Q: What does r²SCAN give for LaScZn2In2 (P3m1)?
A: The elastic constant (C11) is 140 GPa, the elastic constant (C12) is 45.6 GPa, the elastic constant (C13) is 38.0 GPa, the elastic constant (C33) is 101 GPa, the elastic constant (C44) is 56.9 GPa and the elastic constant (C14) is 0.3 GPa.

Q: What does r²SCAN give for Ti4CoIn3 (P4/mmm)?
A: The magnetisation is 0.083 T and the spin polarisation at Fermi level is -9 %.